r2SCAN+rVV10 predicts that C8H9CuF8N4Sb [P4/nmm] has a K of 35.0 GPa.